Calculations on WV2ReS8 (P-6m2) (on the lattice of WMo2ReS8) with PBE+D3(BJ) (remark: doubtful) yield a magnetization M of 0.15 μB per atom.

Calculations on CdCl2-type NiCl<sub>2</sub> with r²SCAN yield a magnetization M of 0.67 μB per atom.

With RPBE+D3, we obtain for CdNTe<sub>3</sub> (C2/m) (remark: doubtful: it includes the strain energy of another functional's geometry) a formation energy from the elements of 0.39 eV per atom.

With PET-OMat-S (machine-learned potential), we obtain for cubic Laves phase Al<sub>2</sub>La a lowest q = 0 optical phonon frequency ν<sub>opt</sub> (minus sign if imaginary) of 100.7 cm^-1.

Calculations on SnGe<sub>7</sub>S<sub>2</sub>Se<sub>6</sub> (Pm) with rev-vdW-DF2 yield a m<sub>e</sub>* of 0.24 m_e.

Calculations on CuCNSe (R3m) with GGA-PBEsol yield a bulk modulus B of 48 GPa.

Calculations on HfGeO<sub>4</sub> (P-42<sub>1</sub>m) with GGA-PBE yield a harmonic mean of the directional hole effective masses of 1.886 m_e.

Calculations on InBSbAs (P3m1) with PET-OMat-S (machine-learned potential) (remark: without LO-TO splitting) yield a top zone-centre optical mode of 551 cm^-1.